Computed values

Q: What does HISS give for Ni2Cu3Al2In3 (Cm) (remark: doubtful: it includes the strain energy of another functional's geometry)?
A: The mixing energy relative to Ni$_{2}$Cu$_{3}$Al$_{5}$ and Ni$_{2}$Cu$_{3}$In$_{5}$ in the Cm structure is 23.81 meV per atom.